Calculated properties

r²SCAN predicts that Cu2ZnO4 (I41/amd) has a formation energy per atom of -0.90 eV atom⁻¹.